LDA (VWN) run on R8 Sn in R-3 finished: DOS near EF (about ±0.2 eV) = 0.211 states/eV per atom
r2SCAN meta-GGA run on HfZr2Ti2N5 in R3m, +2.4% biaxial strain in the (0001) plane finished: DOS near EF (about ±0.2 eV) = 0.350 states/eV per atom, E_strained − E_unstrained = 18.41 meV per atom, half-trace of the in-plane stress tensor (compression negative) = 10.86 GPa
LDA (VWN) run on B2 ZrCu, +3% biaxial strain in the (111) plane finished: DOS near EF (about ±0.2 eV) = 1.446 states/eV per atom, mean Fermi velocity ⟨vF⟩ = 2.811 10⁵ m/s, max. atomic spin moment ms = 0.000 μB
PBE+D3(BJ) run on orthorhombic GaInNAs in Pmm2 finished: DOS near EF (about ±0.2 eV) = 0.216 states/eV per atom, mean Fermi velocity ⟨vF⟩ = 4.561 10⁵ m/s
rSCAN run on RuSi2 in Fm-3m, on the lattice of CoSi2 finished: DOS near EF (about ±0.2 eV) = 0.552 states/eV per atom, mean Fermi velocity ⟨vF⟩ = 6.989 10⁵ m/s
GGA-PBE run on ZrNiCu in P-62m, +1.5% uniaxial strain along [1-100] finished: DOS near EF (about ±0.2 eV) = 0.734 states/eV per atom, E_strained − E_unstrained = 0.871 meV per atom, tension-positive uniaxial stress = 1.296 GPa
GGA-PBE run on rhombohedral Ti3WHfC5 in R3m, -0.5% biaxial strain in the (0001) plane finished: DOS near EF (about ±0.2 eV) = 0.229 states/eV per atom, E_strained − E_unstrained = 0.983 meV per atom, half-trace of the in-plane stress tensor (compression negative) = -2.880 GPa
vdW-DF-cx run on orthorhombic CuCo in Cmmm, at 5 GPa finished: DOS near EF (about ±0.2 eV) = 1.018 states/eV per atom, mean Fermi velocity ⟨vF⟩ = 3.137 10⁵ m/s, spin polarization near the Fermi level = -66.52 %, max. atomic spin moment ms = 1.563 μB
WC run on CoPt2NiGe4 in Pm, +1.6% uniaxial strain along [100] finished: DOS near EF (about ±0.2 eV) = 0.365 states/eV per atom
optB86b-vdW run on orthorhombic Ni2Pt in Immm, -1% uniaxial strain along [100] finished: DOS near EF (about ±0.2 eV) = 1.519 states/eV per atom, mean Fermi velocity ⟨vF⟩ = 2.674 10⁵ m/s, spin polarization near the Fermi level = -66.68 %, max. atomic spin moment ms = 0.666 μB
SCAN run on TaCo in Pm-3m (remark: not the ground state; doubtful) finished: DOS near EF (about ±0.2 eV) = 0.327 states/eV per atom
DFT-LDA run on tetragonal VCoSr2O6 in P4/mmm, at 8 GPa finished: DOS near EF (about ±0.2 eV) = 0.423 states/eV per atom, spin polarization near the Fermi level = -65.06 %
AM05 run on tetragonal SnInLa4Si4 in P4/m, on the lattice of La4InSnGe4 finished: DOS near EF (about ±0.2 eV) = 0.422 states/eV per atom
WC+SOC run on trigonal MoVTa in P3m1 finished: DOS near EF (about ±0.2 eV) = 1.089 states/eV per atom, mean Fermi velocity ⟨vF⟩ = 3.711 10⁵ m/s
PW91 run on LaPt2Si in R-3m finished: DOS near EF (about ±0.2 eV) = 0.484 states/eV per atom, mean Fermi velocity ⟨vF⟩ = 5.952 10⁵ m/s
GGA-PBEsol run on trigonal WNbCN in P3m1 finished: DOS near EF (about ±0.2 eV) = 0.140 states/eV per atom
PW91 run on Co2AgCu2 in R-3m, +2.4% biaxial strain in the (0001) plane finished: DOS near EF (about ±0.2 eV) = 0.602 states/eV per atom, spin polarization near the Fermi level = -51.02 %, max. atomic spin moment ms = 1.709 μB
GGA-PBE run on tetragonal VTaC2 in P4/mmm, on the lattice of TaNbC2 finished: DOS near EF (about ±0.2 eV) = 0.588 states/eV per atom, mean Fermi velocity ⟨vF⟩ = 4.604 10⁵ m/s, Voigt–Reuss–Hill shear modulus = 163.5 GPa, VRH-averaged elastic modulus E = 390.2 GPa, c11 = 434.2 GPa, c12 = 111.8 GPa
GGA-PBEsol run on tetragonal Bi2Co2BaO in P4/mmm, -2.25% biaxial strain in the (001) plane, other dimensions held finished: DOS near EF (about ±0.2 eV) = 1.043 states/eV per atom, spin polarization near the Fermi level = -31.02 %, max. atomic spin moment ms = 1.212 μB
optB88-vdW run on hexagonal MoTaSe4 in P-6m2, -1.2% uniaxial strain along [1-100] finished: DOS near EF (about ±0.2 eV) = 0.439 states/eV per atom
DFT-LDA run on Heusler SnCo2Ti in Fm-3m (remark: doubtful) finished: DOS near EF (about ±0.2 eV) = 0.772 states/eV per atom, spin polarization near the Fermi level = -4.48 %
GGA-PBEsol run on tetragonal RuNb in P4/mmm finished: DOS near EF (about ±0.2 eV) = 1.163 states/eV per atom, mean Fermi velocity ⟨vF⟩ = 4.661 10⁵ m/s, E − E(CsCl-type) = -25.72 meV per atom
r2SCAN+D3(BJ) run on tetragonal ZnSn2CuO4 in P4mm, at 1 GPa finished: DOS near EF (about ±0.2 eV) = 0.203 states/eV per atom
DFT-LDA run on trigonal CuPt2Co5 in P3m1 finished: DOS near EF (about ±0.2 eV) = 0.895 states/eV per atom, spin polarization near the Fermi level = -58.33 %, max. atomic spin moment ms = 1.812 μB
r2SCAN+rVV10 run on orthorhombic ordered Ta0.5Nb0.5O2 in Cmmm, at 3 GPa finished: DOS near EF (about ±0.2 eV) = 0.427 states/eV per atom
GGA-PBE run on hexagonal BaZrSe3 (barium zirconium selenide) in P63/mmc, on the lattice of BaZrS3 finished: DOS near EF (about ±0.2 eV) = 0.242 states/eV per atom
r2SCAN meta-GGA run on BaSrTi2Se6 in P4/mmm finished: DOS near EF (about ±0.2 eV) = 0.307 states/eV per atom
GGA-PBE run on monoclinic Sn2Cu3Ni3 in Pm finished: DOS near EF (about ±0.2 eV) = 0.516 states/eV per atom
PBE+D3(BJ) run on hexagonal NbYSe4 in P-6m2, on the lattice of BiNbSe4 finished: DOS near EF (about ±0.2 eV) = 1.141 states/eV per atom
GGA-PBEsol run on ReRu2Si in Fm-3m finished: DOS near EF (about ±0.2 eV) = 1.432 states/eV per atom, mean Fermi velocity ⟨vF⟩ = 2.337 10⁵ m/s, spin polarization near the Fermi level = 20.14 %, max. atomic spin moment ms = 0.389 μB
GGA-PBEsol run on Hf2Zr2TiN5 in R-3m finished: DOS near EF (about ±0.2 eV) = 0.363 states/eV per atom
PBEsol+SOC run on anti-CdI2-type argentous oxide finished: DOS near EF (about ±0.2 eV) = 0.615 states/eV per atom, mean Fermi velocity ⟨vF⟩ = 3.906 10⁵ m/s